First-principles data

We ran r²SCAN+rVV10 on orthorhombic CuSiO$_3$ in Pmma and found that its modulus of rigidity is 30.1 GPa, its Young's modulus of elasticity is 77.7 GPa, its Poisson's ratio ν is 0.29, its theoretical density is 4.14 g cm⁻³, its bulk modulus under hydrostatic loading is 47.3 GPa and its universal anisotropic index is 11. When orthorhombic SrFeZr$_2$N$_4$ in Cmcm is calculated with r2SCAN, the modulus of rigidity is 103 GPa, the Young's modulus of elasticity is 257 GPa, the Poisson's ratio ν is 0.25, the theoretical density is 6.07 g cm⁻³, the bulk modulus under hydrostatic loading is 172 GPa and the universal anisotropic index is 0.09. When monoclinic Y$_3$Zn$_2$Ge$_4$ in C2/m is calculated with r2SCAN, the modulus of rigidity is 45.1 GPa, the Young's modulus of elasticity is 114 GPa, the Poisson's ratio ν is 0.27, the theoretical density is 6.27 g cm⁻³, the bulk modulus under hydrostatic loading is 81.1 GPa and the universal anisotropic index is 0.52. We ran r²SCAN+U on triclinic Ni$_2$Mn$_3$V(PO$_4$)$_6$ in P1 and found that its modulus of rigidity is 50.6 GPa, its Young's modulus of elasticity is 136 GPa, its Poisson's ratio ν is 0.34, its theoretical density is 3.56 g cm⁻³, its bulk modulus under hydrostatic loading is 143 GPa and its universal anisotropic index is 1.1.